DFT results

Formula; Space group; Theory; DOS near EF (about ±0.4 eV) [states/eV per atom]; Highest phonon frequency at q = 0 for the cell used in the calculation [cm^-1]; RuGe–RuZr mixing energy (Pm-3m endmembers as reference) [meV atom⁻¹]
Ru4ZrGe3; Im-3m; r²SCAN; 0.299; 273.3; -43.65